IrPtCuAl (F-43m) / LAK (remark: doubtful) / electronic density of states near the Fermi level (within about 0.4 eV): 0.369 states/eV per atom